Within MS-B86bl, HfZrAg(110) (P4/mmm) (film 9.0 angstroms in thickness) is found to have a N(E) within ~0.2 eV of E<sub>F</sub> of 1.263 states/eV per atom.